Simulation summary

Calculations on an oxygen–germanium divacancy (V_O–V_Ge) in rutile GeO2 (charge -1, spin 1/2, about Cs symmetry, nucleus: Ge with 6 O at 1.87 to 1.90 Å, 1.9 Å from the atom with the most spin) with PBEsol on HSE06 geometries yield a nuclear quadrupole coupling constant CQ of ⁷³Ge of 9.48 MHz and a spin-up minus spin-down electron count in the atom's Voronoi cell of -0.006 electrons.